Calculated properties

crystal, system, functional, remark, C_Q(¹⁷O) [MHz]
low-density amorphous InGaZnO4 (5.53 g/cm³), "O atom (bonded to 1 In, 1 Ga and 2 Zn; 3.21 Å from the defect) at an O vacancy (charge +2; the missing O was bonded to 2 In, 1 Ga and 1 Zn; nearest metals Ga at 2.2 Å, In at 2.3 Å, In at 2.6 Å, Zn at 3.7 Å and Zn at 3.7 Å)", HSE06 on r²SCAN geometries, such values missed their lab check; a learned potential made the glass; includes a lasting rearrangement of the glass, -3.98